Calculated properties

Q: What does RPBE//rev-vdW-DF2 give for the reaction of adsorbed MoH with adsorbed H to give adsorbed Mo and adsorbed H2 on the (321) surface of molybdenum (remark: this method puts whole depositions too far uphill)?
A: The reaction energy with each species adsorbed separately is 1.00 eV.

Q: What does r2SCAN+rVV10//rev-vdW-DF2 give for the dissociation of adsorbed SiI(CH3)2 into adsorbed Si(CH3)2 and I on Cu(111) (remark: not checked against measurements; an adsorbate has partly split)?
A: The reaction energy with each species adsorbed separately is -0.15 eV.

Q: What does r2SCAN+rVV10 give for the reaction Si-CH3 + NH3 → Si-NH2 + CH4 of one molecule with one Si-CH3 bond in organosilicate glass (SiCOH) with one methyl group to three Si (modelled as Si30C10O55H30) (lowest found in a search over such bonds) (remark: this method missed its lab check on reaction energies; the glass is a bond-switching model)?
A: The ΔEr (free gas + empty glass → reacted glass + free gaseous byproduct, < 0 if favorable) is -0.86 eV.

Q: What does rev-vdW-DF2//r2SCAN+rVV10 give for the reaction Cl* + H* → HCl(g) (recombinative desorption) at the two atoms of one dimer (Ge-Cl and Ge-H) on otherwise H-covered Si(001)-2×1 (2.36 nm² cell) (remark: not checked against measurements)?
A: The overall reaction energy, products separated is 1.89 eV, the ΔE_rxn (adsorbed products, before desorption) is 1.60 eV and the desorption energy of the volatile product is 0.29 eV.

Q: What does rev-vdW-DF2 give for CNH2* → NH2* + C* on Co/Si-terminated CoSi(100) (remark: not checked against measurements; the surface itself rearranges)?
A: The reaction energy with each species adsorbed separately is 0.01 eV.

Task: estimate the rev-vdW-DF2 result for the reaction CH2NH* → CH2N* + H* on Ni(111) (remark: not checked against measurements).
Answer: reaction energy with each species adsorbed separately -0.52 eV

Q: What does RPBE//rev-vdW-DF2 give for the dissociation of adsorbed WHCl4 into adsorbed WCl4 and H on W(110) (remark: this method puts whole depositions too far uphill)?
A: The reaction energy with each species adsorbed separately is -0.08 eV.

Q: What does r2SCAN on r2SCAN+rVV10 geometries give for the reaction Si-O + NH3 → Si-NH2 + H-O of one molecule with one Si-O bond in amorphous SiO2 with one OH group to six Si (modelled as Si36O75H6) (at one 1.64 Å bond picked for a low transition state, with the attacked Si bonded to 4 O, and the leaving O to 2 Si at an angle of 120° to the bond) (remark: the same calculation in r2SCAN+rVV10 missed its lab check on reaction energies; the glass is a bond-switching model)?
A: The reaction energy relative to the gas-phase molecule and the pristine glass (negative = exothermic) is 0.20 eV.

Q: What does r2SCAN+rVV10//rev-vdW-DF2 give for the reaction Al(N(CH3)2)(CH3)* → Al(CH3)* + N(CH3)2* on Al-terminated Al3Ta(110) (remark: this method puts whole depositions too far uphill)?
A: The reaction energy with each species adsorbed separately is 0.61 eV.

Task: estimate the optB88-vdW//rev-vdW-DF2 result for the reaction RuO(tmm)* → RuO* + tmm* on Ru(10-15) (tmm: trimethylenemethane) (remark: this method puts whole depositions too far uphill).
Answer: reaction energy with each species adsorbed separately -0.11 eV

Q: What does RPBE//r2SCAN+rVV10 give for the ligand transfer F* + BCl3 → Cl* + BFCl2, which hands Cl to a top Hf atom (originally bonded to 5 F and 3 O; already with 1 Cl in place of as many F) on fluorinated (-111) surface of monoclinic HfO2 with 18.3 F atoms per nm² (cell area 1.31 nm²) (remark: not checked against measurements; a surface atom is also pulled from its site; the starting surface has a lower form; the surface is metastable, as it has a lower form)?
A: The ΔEr from isolated reactants to desorbed products is -1.08 eV, the E(adsorbed products) − E(separated reactants) is -0.18 eV and the energy to desorb the gaseous product is -0.90 eV.

Task: estimate the r2SCAN+rVV10 result for the reaction N-H* + MoO2Cl2 → N-MoOCl2(OH)* on AlN(0001) with a mixed 3:1 NH2:NH3 termination, one group on every top Al atom (supercell area of 1.00 nm²) (remark: not checked against measurements; other bonds change too; the polar slab has an unscreened field).
Answer: reaction energy to the adsorbed products relative to the separated reactants (annealed surface) -1.07 eV

Task: estimate the rev-vdW-DF2 result for the reaction Ni(CH3CH(CH3)NC(CH2)NCH(CH3)CH3)(iPr-amd)* → Ni(iPr-amd)* + CH3CH(CH3)NC(CH2)NCH(CH3)CH3* on Ni/Si-terminated NiSi(111) (iPr-amd: N,N'-diisopropylacetamidinate) (remark: this method puts whole depositions too far uphill).
Answer: reaction energy with each species adsorbed separately -1.38 eV

Task: estimate the RPBE//rev-vdW-DF2 result for the dissociation of adsorbed CH3CCC(CH3)O into adsorbed CH3CCCCH3 and O on the Al/Rh-terminated RhAl(110) surface (remark: not checked against measurements).
Answer: reaction energy with each species adsorbed separately 0.40 eV

Q: What does RPBE//r2SCAN+rVV10 give for the reaction 2 P (top layer) → P2(g) + a dimer vacancy (desorption of a group V dimer) at the two atoms of one dimer (bare P and bare P) on clean Si(001)-2×1, strained by −3.0% in its plane (2.22 nm² cell) (remark: not checked against measurements)?
A: The overall reaction energy, products separated is 3.30 eV.

Q: What does ωB97M-V//r2SCAN+rVV10 give for the reaction [C2H3O2]* + Ru(tmm)(CO)3 → [C2H3O2]Ru(tmm)(CO)2* + CO (Ru(tmm)(CO)3 = tricarbonyl(trimethylenemethane)ruthenium) at a full inhibitor layer of acetic acid (bound by AcOH + OH* → C2H3O2* + H2O; 3.9 per nm²), less one molecule per cell, on amorphous Ta2O5 with 4.7 OH per nm² (1.27 nm² cell) (remark: not checked against measurements; one patch of a glass that a learned potential made; the slab has a lower form)?
A: The final-state energy with products adsorbed, relative to reactants at infinite separation is 0.08 eV and the overall energy change of reaction from isolated reactants to isolated products is 0.32 eV.